First-principles data

ωB97X-D3(BJ) run on protolytic elimination of HF from GaH2F + H2 to form GaH3 in the gas phase finished: Ga-F distance (reacting bond in the first reactant) = 1.76 Å, Ga-F Mayer bond order (reacting bond in the first reactant) = 0.95, Hirshfeld charge on the Ga in the first reactant = 0.54 e, H-H distance (reacting bond in the second reactant) = 0.76 Å, H-H Mayer bond order (reacting bond in the second reactant) = 1.00